Calculated properties

Calculations on a substitutional Pb impurity at the Ge site (Pb_{Ge}) in Heusler FeCo2Ge [Fm-3m] (x_Pb = 12.5%) with r²SCAN yield an electronic density of states near the Fermi level (within about 0.4 eV) of 0.280 states/eV per atom, a spin polarization P close to the Fermi level of 7.42 %, a net spin magnetisation per cell of 48 μB and a largest atomic spin magnetic moment of 3.122 μB.
Calculations on NaAuGe (sodium gold germanide) [Imm2] with rVV10 yield an electronic density of states near the Fermi level (within about 0.4 eV) of 0.294 states/eV per atom.
Calculations on La6Ru6ZnCd2 [Immm] with GGA-PBEsol yield an electronic density of states near the Fermi level (within about 0.4 eV) of 0.817 states/eV per atom and an enthalpy of mixing ΔH_mix from the Immm end members La2Ru2Zn and La2Ru2Cd of 4.341 meV atom⁻¹.
Calculations on a substitutional Se impurity at the S site (Se_{S}) in NaCl-type ScS (x_Se = 6.25%) with HSE yield an electronic density of states near the Fermi level (within about 0.4 eV) of 0.444 states/eV per atom.
Calculations on a substitutional Na impurity at the Ca site (Na_{Ca}) in CaMg4Au2 intermetallic [P42/mnm] (substitution level 1/4) with r2SCAN+SOC yield an electronic density of states near the Fermi level (within about 0.4 eV) of 0.366 states/eV per atom.
Calculations on a substitutional Zn impurity at the Ag site (Zn_{Ag}) in Ti2AgCu3 intermetallic [P3m1] (substitution level 1/9) with GGA-PBEsol yield an electronic density of states near the Fermi level (within about 0.4 eV) of 0.730 states/eV per atom.
Calculations on a neutral Ge vacancy (site 8 of 8) in SnGe4 [Cm] (30-atom cell) with HSEsol yield an electronic density of states near the Fermi level (within about 0.4 eV) of 0.182 states/eV per atom.
With SCAN+rVV10, we obtain for a substitutional Sn impurity at the Fe site (Sn_{Fe}) in FeAl6 intermetallic [Cmcm] (x_Sn = 16.7%) an electronic density of states near the Fermi level (within about 0.4 eV) of 0.407 states/eV per atom.
With r²SCAN, we obtain for a substitutional Cu impurity at the Zn site (Cu_{Zn}) in Ca3Ni7Zn2 intermetallic [C2/m] (substitution level 1/6) an electronic density of states near the Fermi level (within about 0.4 eV) of 0.736 states/eV per atom.
With HLE17, we obtain for V substituting for Mo in Nb3Mo [Fm-3m] (1 in 8) an electronic density of states near the Fermi level (within about 0.4 eV) of 1.206 states/eV per atom.
With vdW-DF2, we obtain for Zr3WC4 [R-3m] an electronic density of states near the Fermi level (within about 0.4 eV) of 0.255 states/eV per atom.
With HISS, we obtain for a substitutional Al impurity at the Ge site (Al_{Ge}) in SrCo3Ge2 (strontium cobalt germanide) [P6/mmm] (substitution level 1/12) an electronic density of states near the Fermi level (within about 0.4 eV) of 0.348 states/eV per atom.